Calculated properties

Crystal	Space group	Method	Ir spin moment [μB]
CaIrO3	Cmcm, no. 63	PBEsol	0.23